Calculated properties

Pt/Co₃/Pd₁/Ag₁ heterostructure by Quantum ESPRESSO (ultrasoft) → φ 4.66 eV
tetragonal Ba₂ZnN₂ (I4/mmm), (110) surface plane by r²SCAN+rVV10 → ionisation potential (IP) with the slab's exchange-correlation functional 2.91 eV, EA (slab functional) 2.25 eV
triclinic InSnF₃ (P-1) by HSE → calculated smallest direct band-gap energy E_g,dir 3.15 eV
Fe3CdAlB3 (Cmcm) by r²SCAN → mass density 6.64 g cm⁻³, E_compound − E_competing phases 92 meV per atom, atomization energy per atom 4.82 eV/atom, electronic density of states at the Fermi level N(E_F) 0.41 per eV per atom
matlockite-type SrBrF (P4/nmm) by r²SCAN → cell volume per atom 21.9 A^3/atom
Heusler Ni₂ZrAl, (110) surface plane, nonmagnetic calculation by r²SCAN → WF 3.86 eV
Rh(111), 100 °C by VASP (RPBE) → mean d-band energy -1.76 eV, lowest second-layer exchange energy 0.00 eV, wavenumber of the C–O stretching vibration of CO adsorbed atop 2037 cm-1, desorption temperature T_des 450 K, θ(CO) 0.71 ML
neutral VV center in 3C-SiC with a back Ge atom under (−2, +2, 0)% strain by VASP (PBE) → axial zero-field splitting (ZFS) constant D 1614 MHz, transverse zero-field splitting E 107 MHz